Simulation summary

alpha-Al$_2$O$_3$ in R$\bar{3}$c, pair made of Al-site Ge and Al-site C, q = 0, point group C3 / HSE06 at r2SCAN's lattice / average C–O bond length over 3 bonds to the defect C: 1.484 Å